Calculated properties

amorphous In-Zn oxide (In:Zn = 5:1), O atom (bonded to 4 In; 3.97 Å from the defect) at interstitial H (charge -1; as H on metal; nearest metals In at 1.8 Å, In at 2.1 Å, In at 2.8 Å, In at 3.1 Å and In at 3.2 Å) by HSE06 on r2SCAN geometries (remark: such values missed their lab check; a learned potential made the glass; usually not the lowest form at this charge) -> ¹⁷O quadrupole coupling constant (C_Q) 1.87 MHz
CH$_4$ adsorbed on the Si/Ti termination of Ti$_5$Si$_3$(0001) by detailed balance with unit sticking on rev-vdW-DF2 (remark: this method missed its lab check on binding energies; the program warned about an electronic state) -> log10(k$_{des}$/s⁻¹) at 200 °C 11.8, log10(k$_{des}$/s⁻¹) at 300 °C 12.1, log10(k$_{des}$/s⁻¹) at 400 °C 12.2
N adsorbed on clean Nb(110), coverage 13.0 nm⁻², A = 0.92 nm² per surface cell by r2SCAN+rVV10 (remark: a rebuilt layer, which a real surface needn't reach) -> mean net atomic charge (Bader) before modification, surface Nb that gains 1 added N neighbors 0.04 e, avg. Bader partial charge, surface Nb carrying 1 added N, after modification 0.31 e, mean Nb–Nb back-bond length before modification, for back bonds that stay intact, surface Nb bonded to 1 of the added N 2.848 Å, mean Nb–Nb back-bond length after modification, intact back bonds of surface Nb bonded to 1 added N 2.917 Å
N1 Ta2 (space group #162), Sb diffusing by the vacancy mechanism, substitutional on the Ta site, paired with V_Ta by RPBE on r2SCAN geometries (remark: the same calculation in r2SCAN missed its lab check) -> activation energy for diffusion with a frozen-in vacancy concentration 2.72 eV
O interstitial in amorphous In-Zn-O (In:Zn = 2:1), charge -2, as an oxide ion, with O bonded to Zn at 1.90 Å, Zn at 1.98 Å, In at 2.10 Å by DFT-r2SCAN (remark: a learned potential made the glass) -> highest defect-mode frequency in the harmonic, fixed-host approximation 573 1/cm, net atomic charge of that O from Bader analysis -1.28 e
bulk CdF2 (space group Fm-3m), etch reaction CdF2(s) + HNMe2(g) → CdF(NMe2)(g) + HF(g) by rev-vdW-DF2//r2SCAN+rVV10 (remark: only r2SCAN+rVV10 has a lab check's verdict) -> overall reaction energy, normalised to the number of atoms removed 3.04 eV
hydroxylated wurtzite ZnO(0001), with 5.6 bridging OH per nm², surface Zn atom (bonded to 4 O; 1.3 Å below the adsorbate-free surface's top heavy atom) beside intact adsorbed HCOOH, coverage 0.92 per nm² by r2SCAN on r2SCAN+rVV10 geometries (remark: the slab has an unscreened polarization field; at best metastable, as a reacted form is lower; a bond of the surface opens) -> ground-state partial charge on Zn from Bader analysis 1.29 e, Bader charge of Zn with the core hole (hole charge included) 1.85 e
Ta (space group #229), Sb randomly substituted for Ta, defect-to-lattice-site ratio 3.0:100 by DFT-PBEsol -> typical Sb–Sb nearest-neighbor distance 4.79 Å, typical shortest Sb–Ta distance for each Sb atom 2.87 Å, typical Ta–Ta nearest-neighbor distance 2.81 Å
Hf$_{0.5}$Zr$_{0.5}$O$_2$:Zn (Pca2₁, 3.12% cation-site substitution, 1.56% of O sites vacant for charge balance), (001)-oriented film at 0% epitaxial strain, biaxial, one Zr$_{16}$Hf$_{15}$ZnO$_{63}$ special quasirandom structure, uniform switching through the Pbcm phase, oxygen ions passing through the cation planes by r2SCAN+rVV10 (remark: this method missed its lab check; real films switch at far lower fields) -> intrinsic coercive field from max. dE/dP along the path, forward switching 15.6 MV/cm, intrinsic coercive field from the maximum slope of the switching path, backward 15.6 MV/cm
Ge(100) (2×1) surface with two H per dimer, one on each dimer atom, reaction Ge-H* + GaMe3 → Ge-Me* + GaHMe2 (ligand's swap with surface hydrogen), lateral cell area of 1.28 nm² by transition-state theory on rev-vdW-DF2//r2SCAN+rVV10 (remark: not checked against measurements) -> log10 of the surface reaction rate constant in s⁻¹, starting from the adsorbed state, at 300 °C 2.4, log10 of the surface reaction rate constant in s⁻¹, starting from the adsorbed state, at 400 °C 3.8
gaseous MgH(NEt2), name: (diethylamido)hydridomagnesium by B2GP-PLYP-D3(BJ)//ωB97X-D3(BJ) (remark: not checked against measurements) -> vertical ionisation energy (VIE) 7.38 eV, adiabatic ionisation energy 7.11 eV
monoclinic HfO2 (space group P21/c), Tc on Hf's site, charge -2, spin 1/2, about C1 symmetry, nucleus: Hf with 7 O at 2.03 to 2.27 Å, 3.13 Å from the atom with the most spin by DD-PBE0 on HSE06 geometries (remark: hardly checked against measurements for such a metal; the isotropic part lacks core polarization) -> isotropic component of the ¹⁷⁷Hf hyperfine tensor 11.0 MHz, axial part (A∥ − A$_{iso}$)/2 of the ¹⁷⁷Hf hyperfine tensor -0.18 MHz
Al3 Ru2 (space group #139), Mo diffusing by the vacancy mechanism, Ru-site species + V_Ru pair, chemical-potential range cut off by elemental precipitation or spontaneous vacancies, stability against other compounds not imposed by RPBE on r2SCAN geometries (remark: the same calculation in r2SCAN missed its lab check; an upper bound; diffusion in real samples may be far faster) -> activation energy of diffusion with equilibrium vacancies, Ru-rich 5.05 eV, activation energy of diffusion with equilibrium vacancies, Al-rich 3.36 eV
homogeneous gas-phase ligand exchange Ti(N(CH$_3$)$_2$)4 + BCl$_3$ → Ti(N(CH$_3$)$_2$)3Cl + BCl$_2$N(CH$_3$)$_2$ by ωB97M-V//ωB97X-D3(BJ) (remark: not checked against measurements) -> H(products) − H(reactants) at 298 K -175.1 kJ/mol, ΔG$_r$ at 1 bar and 100 °C -175.7 kJ/mol, ΔG$_r$ at 1 bar and 200 °C -176.4 kJ/mol, ΔG$_r$ at 1 bar and 300 °C -177.1 kJ/mol, ΔG$_r$ at 1 bar and 400 °C -177.9 kJ/mol
the reaction Zr(CH3CH(CH2)CH3)CpCl2* + H* → ZrCpCl2* + CH3CH(CH3)CH3* on Al-terminated D023-ZrAl3(110) by optB88-vdW//rev-vdW-DF2 (remark: the same calculation in rev-vdW-DF2 missed its lab check) -> energy barrier measured from the isolated adsorbed reactants 0.64 eV
cleavage of the Ge–H bond in the GeH$_2$(SiH$_3$)–H cluster model of SiGe by NH$_2$O⁻ in aqueous solution, 3 added explicit waters, c(etchant) = 1 mol/L, along the associative path by LC-ωPBE-D3(BJ)/SMD//B3LYP-D4 (remark: this method missed its lab check; in ωB97M-V/SMD it lies below a neighboring minimum, so is no barrier from that side) -> ΔG of TS1 for Ge-O bond formation at 25 °C with respect to the separate reactants 81.4 kJ/mol